{"compound": "inward migration of N at the C54-TiSi2(111) surface with Si termination", "system": "axes a < b < c, the most weakly bound atom of an adsorbed layer of 4.4 N atoms/nm² (3 per cell), with the others left on the surface, from its most stable site on the surface to that up to 2.15 Å deep", "method": "r2SCAN+rVV10 + harmonic transition-state theory on rescaled rev-vdW-DF2 geometries and vibrations", "remark": "not checked against measurements; the clean surface is partly reconstructed", "decimal logarithm of the rate constant k in reciprocal seconds at 200 °C": -4.1, "decimal logarithm of the rate constant k in reciprocal seconds at 300 °C": -1.2, "decimal logarithm of the rate constant k in reciprocal seconds at 400 °C": 1.0}
{"compound": "N1 Ta1", "space_group": "Fm-3m", "system": "mode I cleavage on (100), cleaved between atomic layers 2.20 Å apart, each surface terminated by both Ta and N", "method": "r2SCAN", "remark": "in r2SCAN the structure is unstable, or nearly so, even before it's strained; r2SCAN probably overstates the clean faces' magnetism", "decohesion stress at 0.15 Å opening without atomic relaxation [GPa]": 28.4, "decohesion stress at 0.3 Å opening without atomic relaxation [GPa]": 36.8, "decohesion stress at 0.45 Å opening without atomic relaxation [GPa]": 34.2, "decohesion stress at 0.6 Å opening without atomic relaxation [GPa]": 26.8, "decohesion stress at 0.8 Å opening without atomic relaxation [GPa]": 15.4, "decohesion stress at 1.05 Å opening without atomic relaxation [GPa]": 7.59}
{"compound": "O interstitial in 3:2:1 (In:Ga:Zn) amorphous In-Ga-Zn oxide", "system": "at a site where it rests at charge 0 as a peroxide ion, with O bonded to In at 2.15 Å, Zn at 2.17 Å, In at 2.55 Å, and O bonded to Ga at 1.88 Å, Zn at 2.19 Å", "method": "HSE06", "remark": "a learned potential made the glass; not checked against measurements, and a related check on crystals missed; the RPA puts such levels lower in energy; one site in one model", "(0/2-) defect level below the bottom of the conduction band [eV]": 0.81}
{"compound": "zinc-blende-type Al0.67Sc0.33N alloyed with Ga at a cation fraction of 50%", "system": "stress-free, Ga24Sc16Al8N48 SQS supercell, one configuration", "method": "PBEsol", "remark": "not checked against measurements", "ΔE relative to wurtzite [meV per formula unit]": 63.1}
{"compound": "a-Al2O3 (7.2 OH/nm²)", "system": "reaction Mo(CO)6 → Mo(CO)5* + CO at a full inhibitor layer of trichloro(propyl)silane (bound by Si(nPr)Cl3 + H* → SiC3H7Cl2* + HCl; 2.7 per nm²), less one molecule per cell,, supercell area of 1.11 nm²", "method": "ωB97M-V//r2SCAN+rVV10", "remark": "not checked against measurements; an unconfirmed saddle; one patch of a glass that a learned potential made; the slab has a lower form", "transition-state energy relative to the separated reactants [eV]": 0.59, "ETS − EIS, with the adsorbed state as initial state (IS) [eV]": 1.48}
{"compound": "Al1 Ni3", "space_group": "Pm-3m", "system": "Cl(i) diffusion, p(HCl) = p(H2) = 1 bar, assuming a dilute solution and no compound formation", "method": "r2SCAN+rVV10 + harmonic transition-state theory on rescaled r2SCAN geometries and vibrations", "remark": "not checked against measurements; run without spin, though r2SCAN would give the crystal moments; the small cell strains the interstitial, raising its energy; the small cell strains the saddle, raising its energy", "log₁₀ of the permeability Φ (atoms m⁻¹ s⁻¹) at 100 °C": -66.3, "log₁₀ of the permeability Φ (atoms m⁻¹ s⁻¹) at 400 °C": -29.1, "log₁₀ of the permeability Φ (atoms m⁻¹ s⁻¹) at 800 °C": -11.8}
{"compound": "nitrogen substituting for oxygen in amorphous indium gallium zinc oxide (In:Ga:Zn = 4:1:1)", "system": "at an O site with original bond lengths of 1.85 and 1.87 Å (Ga–O) and 2.13 Å (In–O)", "method": "r2SCAN", "remark": "a learned potential made the glass; not checked against measurements, and a related check on crystals missed; the RPA puts such levels lower in energy; one site in one model", "(+/-) defect level below the bottom of the conduction band [eV]": 0.55}
{"compound": "ordered Hf0.5Zr0.5O2", "space_group": "Pc", "system": "interstitial O, atomically ordered alloy, global-minimum geometry for each charge state q", "method": "r2SCAN", "remark": "not checked against measurements", "(0/2-) defect level above the top of the valence band [eV]": 1.47, "shift per unit pressure of the (0/-2) defect level measured from the valence band edge, ET − EV [meV/GPa]": 2, "pressure coefficient of EC − ε(0/-2) [meV/GPa]": 11}
{"compound": "orthorhombic ScRuSi", "method": "LAK", "remark": "not checked against measurements", "G/A (ballistic) across (001) [×10¹⁵ S/m²]": 0.546, "G/A (ballistic) across (100) [×10¹⁵ S/m²]": 0.393, "G/A (ballistic) across (010) [×10¹⁵ S/m²]": 0.655, "G/A (ballistic) across (110) [×10¹⁵ S/m²]": 0.592, "G/A (ballistic) across (101) [×10¹⁵ S/m²]": 0.484, "G/A (ballistic) across (011) [×10¹⁵ S/m²]": 0.650}
{"compound": "porous OSG (SiCOH) with CH3/Si = 2/3 (Si27C18O45H54 cell)", "system": "reaction Si-O + H2O → Si-OH + H-O of one molecule with one Si-O bond, 3-bond average, typical sites", "method": "r2SCAN+rVV10", "remark": "this method missed its lab check on reaction energies; the glass is a bond-switching model", "reaction energy relative to the gas-phase molecule and the pristine glass (negative = exothermic) [eV]": -0.01}
{"compound": "Rh(CH2CHCH)(CO)2* dissociation into Rh(CO)2* and CH2CHCH* on O-precovered Rh(111) (9.9 O/nm²)", "system": "A = 1.01 nm²", "method": "RPBE//rev-vdW-DF2", "remark": "this method puts whole depositions too far uphill; the layer rearranges into a higher form than its reference, and a lower one may exist; the search may have missed a lower arrangement of the layer", "reaction energy with each species adsorbed separately [eV]": -0.27}
{"compound": "gas-phase dissociative electron attachment e⁻ + C2F5CH2OH → CF3CF2CH2⁻ (much stretched) + OH", "system": "parent molecule: 2,2,3,3,3-pentafluoro-1-propanol", "method": "PBE0-D3(BJ)//ωB97X-D3(BJ)", "remark": "not checked against measurements", "0 K thermochemical limit for the reaction [eV]": 2.28}
{"compound": "Hf1 O2", "space_group": "Pca2_1", "system": "Si-for-Hf substitution complexed with the H interstitial, global-minimum configuration found for each charge state", "method": "HSE06", "remark": "not checked against measurements", "shift of the defect formation energy on -1.5% hydrostatic volume change, q = -1, Fermi level pinned at the valence band maximum [meV]": 156, "shift of the defect formation energy on +1.5% hydrostatic volume change, q = -1, Fermi level pinned at the valence band maximum [meV]": -155, "change in defect formation energy at -2% biaxial strain in the (001) plane for charge state -1, with the Fermi level at the VBM [meV]": 268, "change in defect formation energy at +2% biaxial strain in the (001) plane for charge state -1, with the Fermi level at the VBM [meV]": -373, "formation energy relative to the unstrained crystal at -1% strain under [100] uniaxial stress, charge -1, Fermi energy at the valence band edge [meV]": 30, "formation energy relative to the unstrained crystal at +1% strain under [100] uniaxial stress, charge -1, Fermi energy at the valence band edge [meV]": -35}
{"compound": "Al(CH3)2Cp adsorbed on Al/Co-terminated CoAl(110)", "method": "r2SCAN+rVV10//rev-vdW-DF2", "remark": "the same calculation in rev-vdW-DF2 missed its lab check on binding energies; some starts fell apart, so it may be short-lived; the slab's lower magnetic state isn't used", "harmonic ΔG_ads at 200 °C, 10 Pa [eV]": -0.88, "harmonic ΔG_ads at 300 °C, 10 Pa [eV]": -0.55, "harmonic ΔG_ads at 400 °C, 10 Pa [eV]": -0.21}
{"compound": "AlN(10-10), with one NH2 on each top Al and one H on each top N", "system": "reaction N-AlMe(OiPr)* + H → N-Al(OiPr)(CH2)* + H2 (hydrogen abstraction by a radical; following N-H* + AlMe2(OiPr) → N-AlMe(OiPr)* + CH4; the grafted Al is bonded to one N and one NH2 of the surface), 0.93 nm² cell", "method": "transition-state theory on HSE06-D3(BJ)//r2SCAN+rVV10", "remark": "not checked against measurements", "log10(rate/s⁻¹) per free site from the gas at 1 Torr, 100 °C": 3.3, "log10(rate/s⁻¹) per free site from the gas at 1 Torr, 200 °C": 3.7, "log10(rate/s⁻¹) per free site from the gas at 1 Torr, 300 °C": 3.9, "log10(rate/s⁻¹) per free site from the gas at 1 Torr, 400 °C": 4.1}
{"compound": "V_O defect in amorphous In-Ga oxide, In/Ga = 2/1", "system": "independent structural model 1 with 180 atoms", "method": "r2SCAN + transition-state theory", "remark": "a learned potential made the glass; not checked against measurements", "lg(D / cm² s⁻¹) at 100 °C for q = +2": -16.6, "lg(D / cm² s⁻¹) at 200 °C for q = +2": -13.1, "lg(D / cm² s⁻¹) at 300 °C for q = +2": -11.0, "lg(D / cm² s⁻¹) at 400 °C for q = +2": -9.5}